{"formula": "ZnIn₂SiN₄", "sg": "I4̄2m", "xc": "r²SCAN-L", "atomic volume [Å3/atom]": 12.9}
{"formula": "K₂LiInBr₂Cl₄", "sg": "P1", "xc": "DFT (PBEsol)", "static ε_r": 7.0}
{"formula": "L12 TiPt₃", "sg": "Pm3̄m", "case": "uniaxial strain ∥ [111]: +2%", "xc": "PBEsol+DMFT", "calculated bandgap energy [eV]": 0.00}
{"formula": "PdNiGe", "sg": "P4/nmm", "case": "+0.75% biaxial strain in the (110) plane", "xc": "hybrid DFT (HSE06)", "minimum optical phonon frequency ω_min at the Γ point (imaginary modes negative) [cm^-1]": 102.3}